Computed values

MgAl₂O₄ (Fd-3m), spinel, uniaxial-stress tension along [100] by GGA-PBEsol (remark: not checked against measurements; in r2SCAN an instability sets in before the peak) -> engineering strain at the peak of the tensile stress–strain curve 22.5 %
ZnInGaO4 (R3m), Ir on In's site, ordered model, neutral, 1e20 defects/cm³, averaged over directions by r2SCAN + T-matrix and Boltzmann transport (remark: this method missed its lab check; the real, disordered material conducts heat much less well; probably a little high, from the phonon mesh) -> decrease in the lattice contribution to the thermal conductivity at 300 K 5.1 %, defect-induced thermal resistivity at 300 K 2.3 m K/kW
Cu(P(CH3)3)Cp adsorbed on Cu(111) by r2SCAN+rVV10//rev-vdW-DF2 (remark: the same calculation in rev-vdW-DF2 missed its lab check) -> formation energy (against Cu(P(CH3)3)Cp(g)) -2.17 eV, ΔE_form (ref. Cu(s), CH₄(g), PH₃(g), H₂(g)) 6.41 eV
non-polar orthorhombic (Pbcn) HfO2 with Gd on 6.25% of the cation sites and compensating vacancies on 1.56% of the O sites, clamped to the polar phase's (111) plane at +2% biaxial strain, in its own lowest orientation, one quasi-random Hf30Gd2O63 cell by r²SCAN (remark: not checked against measurements) -> shortest axis of the pseudocubic unit cell 5.045 angstrom, intermediate-length cell edge in the pseudocubic setting 5.223 angstrom, largest pseudocubic lattice parameter 5.535 angstrom
H/Ge(110) at a coverage of one H on every top-layer Ge atom, etch step (*Ge)(*GeH)2GeH + Br2(g) → (*GeH)2GeHBr + *GeBr (Br2 breaking the Ge-Ge back bond), supercell cross-section 1.36 nm² by HSE06-D3(BJ)//r2SCAN+rVV10 (remark: not checked against measurements) -> relative energy of the product (separated reactants = 0) -1.64 eV
short-circuited Mo(110)/Pca2_1-ZrO₂(001)/Mo(110) heterostructure, 8 cation planes thick, bcc Mo strained to fit the film, abrupt single-domain model, polarization counted from cubic fluorite, with 1/2 O removed for each outermost cation at its top interface, at the top electrode by LDA on r2SCAN+rVV10 geometries (remark: the same calculation in r2SCAN+rVV10 missed its lab check; includes any change in the interface's bonding) -> ΔΦB for electrons (P away from electrode − P toward electrode) 0.25 eV
reaction Si2Cl6* → 2 SiCl3* on Si-terminated C54-TiSi2(111) precovered with 5.1 I per nm², cell cross-section 1.36 nm^2 by RPBE//rev-vdW-DF2 (remark: the surface itself rearranges; the barrier may be too low, as DFT didn't follow the whole path; the reactant is unbound in this method, so this means little) -> activation barrier relative to the adsorbed reactant 3.44 eV
HfSiO₄ (I4₁/amd), Co at the Hf position (Co_Hf), ground-state configuration in each charge state by r²SCAN (remark: the supercell may bias an open shell's anisotropy; not checked against measurements) -> rate of change of the formation energy with equibiaxial tensile strain in (001), charge -2, Fermi level at the top of the valence band 5 meV/%, lowest slope of formation energy vs. tensile strain among defect orientations, uniaxial stress along [100], charge -2, Fermi level at the valence band maximum -6 meV/%, strain coefficient of the formation energy (tension positive) for uniaxial loading along [100] with free lateral relaxation, most positive over orientations, charge -2, Fermi level at EV 11 meV/%
MoP (P-6m2), Ta migration by the vacancy mechanism, on Mo's site, paired with a vacancy of Mo by RPBE on r2SCAN geometries (remark: the same calculation in r2SCAN missed its lab check; a structure wasn't relaxed in its final electronic state) -> Ea for diffusion at constant cv 3.87 eV
amorphous SiO₂/monolayer MoS₂ stack, Mo atom (bonded to 1 F at 2.19 Å and 5 S at 2.37 to 2.38 Å; bonded to the added F; 3.0 Å into the monolayer MoS2 from the other interface) at an S vacancy with added 2 F (charge +2; 1.2 Å into the monolayer MoS2 from the interface) in a stack by HSE06 ΔSCF on HSE06+D3(BJ) geometries (remark: atoms' shifts narrowly missed their lab check; one small model of the interface) -> ΔEB(Mo 3d) relative to the mean defect-free monolayer MoS₂ line 1.23 eV
indium gallium oxide (amorphous, 1 In per 5 Ga), Ga atom (bonded to 5 O; to 4 O without the defect; 2.58 Å from the defect) at interstitial H (charge -1; as a hydroxyl; nearest metals Ga at 2.5 Å, Ga at 2.5 Å, Ga at 2.6 Å, Ga at 2.6 Å and Ga at 2.9 Å) by r²SCAN (remark: not checked against measurements; a learned potential made the glass; metals trap two of the electrons, and in HSE06 such forms are almost never as stable as charge +1; includes a lasting rearrangement of the glass; without the cell's charged background, about 0.2 eV higher per unit of positive charge; with the core hole its sign may differ) -> initial-state Ga 1s core-level binding energy shift relative to the Ga average in the defect-free film 0.40 eV, initial-state Ga 1s core-level binding energy shift relative to the same atom in the defect-free structure 0.04 eV
Al (Fm-3m), I bound to a monovacancy by r2SCAN+rVV10 on rescaled r2SCAN geometries (remark: not checked against measurements; the small cell strains the interstitial, raising its energy) -> common logarithm of the vacancy content per matrix atom that puts half of the I in I–vacancy complexes at 100 °C -54.8, common logarithm of the vacancy content per matrix atom that puts half of the I in I–vacancy complexes at 400 °C -29.9, common logarithm of the vacancy content per matrix atom that puts half of the I in I–vacancy complexes at 800 °C -18.3
monoclinic HfO2 (P21/c), S on O's site next to Sn on Hf's site, charge +4, at a 3-fold site of O, C1 symmetry by HSE06 at r2SCAN's lattice -> mean S–O distance (defect S to 2 O neighbours) 1.554 angstrom
c-BN, B on the N site (B_N), charge +1, spin 1/2, about Cs symmetry, nucleus: B with 4 N at 1.55 to 1.57 Å, 4.0 Å from the atom with the most spin, mean of 2 alike by DD-PBE0 on HSE06 geometries (remark: the ground state is unsure) -> isotropic ¹¹B hyperfine coupling constant 6.70 MHz, axial part b of the boron-11 hyperfine tensor (where A∥ = a + 2b) 1.80 MHz, nuclear quadrupole coupling constant of ¹¹B 0.31 MHz, local spin population from Voronoi analysis 0.012 electrons
indium zinc oxide (amorphous, 1 In per 3 Zn), Zn atom (bonded to 5 O; 2.90 Å from the defect) at an O vacancy (charge +2; the missing O was bonded to 4 Zn; nearest metals Zn at 1.9 Å, Zn at 2.1 Å, Zn at 2.4 Å, Zn at 2.9 Å and Zn at 2.9 Å) by r²SCAN (remark: such values missed their lab check; a learned potential made the glass) -> ⁶⁷Zn quadrupolar coupling constant C_Q 12.4 MHz, electric-field-gradient (EFG) asymmetry η 0.20
corundum (Al₂O₃), Ir at the Al position (Ir_Al), charge -3, spin 1/2, about C1 symmetry, nucleus: O with 4 Al at 1.84 to 2.02 Å, 2.76 Å from the atom with the most spin by HSE (remark: this charge is never the stable one) -> ¹⁷O isotropic hyperfine coupling constant -77.3 MHz, ¹⁷O anisotropic HFCC A_aniso (A∥ = A_iso + 2A_aniso) -9.32 MHz, CQ(¹⁷O) 2.30 MHz, EFG asymmetry (Vxx − Vyy)/Vzz 0.19, local spin population from Voronoi analysis 0.080 electrons, local s-channel spin population (PAW-sphere projection) 0.009 electrons
the gas-phase protolysis In(CH3O)F2 + CH3OH → In(CH3O)2F + HF by ωB97M-V//ωB97X-D3(BJ) -> 298 K reaction enthalpy 28.1 kJ/mol, ΔG_rxn (100 °C, 1 bar) 37.7 kJ/mol, ΔG_rxn (200 °C, 1 bar) 40.9 kJ/mol, ΔG_rxn (300 °C, 1 bar) 44.0 kJ/mol, ΔG_rxn (400 °C, 1 bar) 47.1 kJ/mol
amorphous InGaZnO_x (In/Ga/Zn molar ratio 3/2/1), O atom (neighbours Ga at 1.85 Å (which has 4 O), In at 2.12 Å (5 O), In at 2.25 Å (6 O)), sample 8, generated by quenching, no defect introduced, smeared by 1 eV, energy axis anchored to the peak position measured for ZnO by r2SCAN with half a core hole (remark: not checked against measurements; a learned potential made the glass) -> oxygen K-edge photoabsorption cross section at peak 1 of 4 0.98 Mb, σ_peak (O K-edge, 2nd of 4 peaks) 1.03 Mb, O K-edge XAS peak height (absolute cross section, 3rd of 4 peaks) 1.01 Mb, O K-edge XAS peak cross-section (peak 4 of 4) 0.43 Mb
C replacing O, plus added H, near the interface of an amorphous HfO₂ layer on amorphous InGaZnO₄, within non-crystalline InGaZnO₄, 0.9 Å from interface no. 1 by HSE (remark: one site in one model; a metastable level; the glass itself may hold the carrier; includes a wider rearrangement of the stack; an unsure charge correction; this method missed its lab check) -> trap energy ET − EV for the +4/+3 transition, with respect to the a-InGaZnO₄ valence band 2.24 eV
Ta₂O₅ (amorphous, 4.7 surface OH per nm²), surface O atom (bonded to 2 Ta, and to Ti of the adsorbate; 3.2 Å below the adsorbate-free surface's top heavy atom) beside the adsorbed product of the step O-H* + O-Ti(NMe2)3* → (O)2Ti(NMe2)2* + HNMe2 (earlier: Ti(NMe2)4 binds at O-H and loses NMe2 as HNMe2), adsorbed at an areal density of 0.79/nm² by r2SCAN+rVV10 (remark: one small patch, and a learned potential made the glass; the surface is metastable, as it has a lower form; the product may have lower forms) -> O-Ta bond length (min) 1.88 angstrom, distance from O to its farthest bonded Ta neighbor 2.12 angstrom, length of the O-Ti bond to the adsorbed species 2.30 angstrom
bixbyite In₂O₃ (Ia-3), pair made of Ga at the In position and an In monovacancy (Ga_In–V_In), at In sites with 6 O neighbors (average 2.19 Å) and 6 O neighbors (average 2.19 Å), spin moment 3 μB in the +2 charge state and 2 μB in the +1 charge state by HSE (remark: the same atoms are lower as another defect) -> double donor level (+2/+1) above Ev 0.57 eV, double donor level (+2/+1) below Ec 2.04 eV
α-quartz SiO2 (P3221), Hf on Si's site next to interstitial Cu, charge +1 by r²SCAN (remark: such values missed their lab check) -> Si 2p binding-energy shift from the defect-free crystal in the initial-state approximation (average of 2 atoms 3.8 Å from the defect center) 0.48 eV, Si 2p BE(defective) − BE(pristine), initial state only, 2-atom mean for the lower-valued of 2 kinds of site at 4.1 Å from the defect centre 0.97 eV, initial-state Si 2p core-level binding energy shift relative to the pristine crystal for an atom 4.1 Å from the defect center (higher value of 2 inequivalent site types at that distance) 1.20 eV, initial-state O 1s BE shift vs. pristine bulk (one atom, 5.2 Å from defect center) 0.94 eV
m-Hf₀.₅Zr₀.₅O₂ (space group P21/c) with uncompensated oxygen vacancies at 1.56% of oxygen sites, epitaxial constraint: polar phase (111), biaxial strain -2%, orientation of lowest energy for this phase, 1 SQS, Hf₁₆Zr₁₆O₆₃ by HSE06 on r2SCAN+rVV10 geometries (remark: not checked against measurements; the monoclinic phase is strongly distorted) -> HOMO energy relative to the polar Pca2_1 film, anion-aligned 0.05 eV, conduction band edge relative to that of the polar Pca21 film, with levels aligned at the anions 0.08 eV
reaction H2* → 2 H* on Ru(10-15) precovered with 1.8 chd per nm², 1.69 nm² cell, chd: 1,3-cyclohexadiene by rev-vdW-DF2 (remark: this method missed its lab check on clean surfaces' barriers; the clean surface's cell may differ in width) -> difference in gas-referenced transition-state energy between the covered and clean surfaces (covered − clean) -0.04 eV
oxidative addition reaction CoH(PF₃)₃ + Si₂H₆ → CoH(SiH₃)₂(PF₃)₃ in the gas phase by transition-state theory with Eckart tunneling on ωB97M-V//ωB97X-D3(BJ) (remark: this method missed its lab check on rates; overstated, as the saddle lies below the reactants; may be far slower at low pressure) -> log10 of the fraction of collisions leading to reaction at 100 °C (high-pressure limit) -3.2, log10 of the fraction of collisions leading to reaction at 200 °C (high-pressure limit) -3.8, log10 of the fraction of collisions leading to reaction at 300 °C (high-pressure limit) -4.1, log10 of the fraction of collisions leading to reaction at 400 °C (high-pressure limit) -4.4
ZnTe, Nb at the Zn position (Nb_Zn), using elemental reference phases for the atomic chemical potentials by HSE (remark: a hybrid suits this metal reservoir poorly; not checked against measurements) -> formation energy with the Fermi level at midgap 2.27 eV, equilibrium charge state for a mid-gap Fermi level 1 e, formation energy at the VBM for charge state +1 1.11 eV, formation energy at the VBM for charge state 0 2.51 eV, formation energy at the VBM for charge state -2 6.99 eV
stack of ZrO₂ (monoclinic, (010) orientation) between TiN(001) electrodes with its oxygen content raised by 5.5 atoms/nm², O atom (bonded to 3 Zr at 2.10 to 2.26 Å and 1 Y at 2.25 Å; bonded to the added Y; 4.5 Å into the monoclinic ZrO2(010) from the electrode's outer plane) at Y on Zr's site (2.9 Å into the monoclinic ZrO2(010) from the electrode's outer plane) in a stack by LAK ΔSCF on r2SCAN geometries (remark: atoms' shifts narrowly missed their lab check; one small model of the interface; the shift's zero is unsure by a few tenths of an eV) -> O 1s binding energy shift referenced to the average in defect-free monoclinic ZrO₂(010) at 3–5.5 Å from the metal 0.20 eV
AlAs, pair made of Te at the As position and an Al monovacancy (Te_As–V_Al), ground-state configuration in each charge state by HSE (remark: not checked against measurements) -> relaxation volume in charge state -2 with the Fermi level at the valence band maximum -2.6 Å³, relaxation volume in charge state -2 with the Fermi level at the conduction band minimum 4.3 Å³, rate of change of the formation energy with equibiaxial tensile strain in (001), charge -2, Fermi level at the top of the valence band 13 meV/%, lowest slope of formation energy vs. tensile strain among defect orientations, uniaxial stress along [110], charge -2, Fermi level at the valence band maximum 0 meV/%, strain coefficient of the formation energy (tension positive) for uniaxial loading along [110] with free lateral relaxation, most positive over orientations, charge -2, Fermi level at EV 13 meV/%
PH₃ adsorbed on the hydroxylated (-111) surface of monoclinic ZrO₂ carrying 2.3 terminal OH, 2.3 bridging OH and 2.3 H₂O per nm², intact molecule, surface coverage 0.75 nm^-2 by ωB97M-V//r2SCAN+rVV10 (remark: not checked against measurements) -> adsorption energy, defined as E(adsorbate/surface) − E(surface) − E(free adsorbate) -0.64 eV
the gas-phase abstraction Cu(dmap)2 + H → Cu(CH3N(CH3)CH2C(CH3)O)(dmap) + H2, dmap: 1-dimethylamino-2-propoxide by transition-state theory with Eckart tunneling on ωB97M-V//ωB97X-D3(BJ) (remark: not checked against measurements; spin-contaminated) -> log10 of the fraction of collisions leading to reaction at 100 °C (high-pressure limit) -3.1, log10 of the fraction of collisions leading to reaction at 200 °C (high-pressure limit) -2.9, log10 of the fraction of collisions leading to reaction at 300 °C (high-pressure limit) -2.8, log10 of the fraction of collisions leading to reaction at 400 °C (high-pressure limit) -2.7
N dangling bond (backed by two Si) with added Cl near the interface of nitrided SiO2 on Si(001), within non-crystalline SiO₂, 2.0 Å from interface no. 2 by HISS (remark: one site in one model; the site was built around H, so may be tight; a lower structure may be missing; not checked against measurements) -> energy required to remove the Cl atom to a free neutral atom at fixed defect charge 0 1.38 eV, chlorine binding energy referenced to the free atom for a Fermi level at the silicon valence band edge (positive when bound) 1.38 eV, energy gained on binding a free chlorine atom when the Fermi level lies at silicon mid-gap 0.73 eV, Cl detachment energy to a free atom (electron chemical potential at the Si conduction band bottom, positive if bound) 0.02 eV
first reaction intermediate formed when the HF₂⁻ ion cleaves the Ge-O bond of Ge(OH)₃-OGe(OH)₃ (a model cluster for GeO₂) in aqueous solution, 6 further explicit waters, etchant at 1 mol/L, associative path; at this point: adduct by B3LYP-D4/C-PCM -> internuclear distance of the scissile Ge–O bond to the leaving group 1.886 angstrom, interatomic distance between Ge and F in the new bond 1.878 angstrom, angle subtended at the central atom by the added group and the leaving group 175 °